Calculated properties

According to PBEsol, Sr3AsBr3 (Pm-3m) has a ΔE_f of -1.93 eV atom⁻¹.
At the PET-OMAD-S (machine-learned potential) level, SrP4 (P21/c) shows a ΔE_f of -0.47 eV atom⁻¹.
According to HSE06, Fe2Ca3O5 (Immm) has a ΔE_f of -2.37 eV atom⁻¹.
At the HSE06 level, BiAgOSe (P4/nmm) shows a ΔE_f of -0.63 eV atom⁻¹.
According to SevenNet-0 (machine-learned potential), Sc2Cu2SO3 (Cm) has a ΔE_f of -2.06 eV atom⁻¹.
At the SCAN+rVV10 level, Na3PO4 (I-42m) shows a ΔE_f of -2.43 eV atom⁻¹. In experiments on Na3PO4 (P-421c), the formation enthalpy is -457 kcal/mol (298 K).
At the optPBE-vdW level, TaAu2 (P63/mmc) shows a ΔE_f of 0.12 eV atom⁻¹.
According to LDA, Sn2SSe2Te (P3m1) has a ΔE_f of -0.28 eV atom⁻¹.